formula  symmetry  theory  result
tetragonal AuCeAsO  P4/nmm  hybrid DFT (HSE06)  calculated energy band gap 0.00 eV
monoclinic NpO$_{8}$I$_{2}$  P2$_{1}$/c  r²SCAN+rVV10  enthalpy of formation -1.30 eV atom⁻¹
orthorhombic niobium chromium silicide Nb$_{2}$Cr$_{3}$Si$_{3}$  Amm2  DFT (r2SCAN)  shortest Cr–Cr bond length 2.41 angstrom; closest Cr–Si contact distance 2.50 angstrom; closest Nb–Si contact distance 2.54 angstrom
orthorhombic intermetallic CaYPt$_{2}$  Pmn2$_{1}$  DFT (r2SCAN)  optical dielectric constant (real part, 633 nm) 1.9; ε″(633 nm) 20
orthorhombic calcium indium silicide Ca$_{2}$InSi  Amm2  DFT (r2SCAN)  unscreened Drude plasma frequency ħω_p 2.60 eV; smallest principal value of unscreened ħω_p 1.21 eV; lowest-energy plasmon 12.31 eV; interband transition threshold 0.40 eV; solar absorptivity of the opaque material 54 %; visible light transmittance of a 10 nm film 29 %
orthorhombic cesium cobalt actinium fluoride CsCoAcF$_{6}$  Imma  r²SCAN+U  mean atoms-in-molecules (AIM) basin volume for Cs 36.0 Å³; mean atoms-in-molecules (AIM) basin volume for Co 9.8 Å³; mean atoms-in-molecules (AIM) basin volume for Ac 21.8 Å³; mean atoms-in-molecules (AIM) basin volume for F 15.9 Å³
tetragonal ordered CaPt$_{2}$Ga$_{1.5}$Al$_{0.5}$  P-4m2  DFT (r2SCAN)  hyperbolic window width 0.00 eV; mean imaginary dielectric constant ε₂ due to interband transitions at wavelengths of 800 to 2500 nm 51
monoclinic thallium copper chromium fluoride Tl$_{3}$Cu$_{2}$CrF$_{9}$  C2/m  r²SCAN+U  DOS at the Fermi level (SOC included) 0.08 per eV per atom
B2 VRu  Pm-3m  DFT (r2SCAN)  enthalpy of formation -0.31 eV atom⁻¹
tetragonal ordered In$_{3.75}$Ga$_{0.25}$Bi  P4/mmm  r²SCAN+rVV10  DOS at the Fermi level (SOC included) 0.44 per eV per atom
tetragonal barium silver arsenide Ba$_{8}$AgAs$_{5}$  I-4  r²SCAN+rVV10  Pugh's ratio B/G 1.66; compressional wave velocity 3.26 km s⁻¹; transverse speed of sound 1.89 km s⁻¹; average sound velocity 2.09 km s⁻¹; T$_{D}$ 190 K; minimum lattice contribution to the thermal conductivity 0.36 W/mK
tetragonal yttrium silver silicide YAg$_{6}$Si$_{2}$  P4/mmm  DFT (r2SCAN)  elastic stiffness constant C$_{11}$ 138 GPa; elastic stiffness constant C$_{12}$ 79.5 GPa; elastic stiffness constant C$_{13}$ 90.7 GPa; elastic stiffness constant C$_{33}$ 133 GPa; elastic stiffness constant C$_{44}$ 45.6 GPa; elastic stiffness constant C$_{66}$ 47.3 GPa
monoclinic CrSO$_{4}$F  C2/c  r²SCAN+U shifted to the HSE06 gap  refractive index n (λ → ∞) 1.73; ε$_{∞}$ 2.99; index of refraction at 589 nm 1.75; Δn(λ → ∞) 0.046; birefringence (λ = 589 nm) 0.054; Abbe no. 43
Nb2VSb  P42/mmc  DFT (r2SCAN)  DOS at the Fermi level (SOC included) 0.44 per eV per atom
monoclinic sodium neptunium oxide Na$_{4}$NpO$_{4}$  C2/m  DFT (r2SCAN)  energy above the hull (EAH) 41 meV per atom; E$_{coh}$ 4.44 eV atom⁻¹; theoretical density 4.74 g cm⁻³; formation energy E$_{f}$ calculated with spin–orbit coupling (SOC) -2.219 eV atom⁻¹
tetragonal intermetallic HfZrMo  I4mm  DFT (r2SCAN)  orbital-resolved DOS at E$_{F}$ for Hf 5d (eV⁻¹ per Hf atom) 0.81; orbital-resolved DOS at E$_{F}$ for Zr 4d (eV⁻¹ per Zr atom) 0.90; orbital-resolved DOS at E$_{F}$ for Mo 4d (eV⁻¹ per Mo atom) 1.12